Simulation summary

Task: estimate the DFT-LDA result for M'-YTaO4 (010) (16.6-Å-thick slab).
Answer: electron affinity 3.88 eV